| Compound | System | Functional | Remark | Result |
|---|---|---|---|---|
| the aqueous cleavage of the Si-Si bond of Si(OH)3-SiH2SiH3 (a cluster model of silicon) by water | 3 further explicit waters, in pure water, an alternative to the lowest path found, associative path | ωB97M-V/SMD//B3LYP-D4 | this method missed its lab check | Gibbs energy barrier at 25 °C (largest rise from the reactants or any minimum reached first) 97.7 kJ/mol |
| gas-phase ion-pair formation e⁻ + Cu(OH)(iPr-amd) → Cu(iPr-amd)⁺ + OH⁻ + e⁻ | iPr-amd: N,N'-diisopropylacetamidinato | r2SCAN-D4//ωB97X-D3(BJ) | not checked against measurements | thermochemical threshold energy at 0 K 8.47 eV |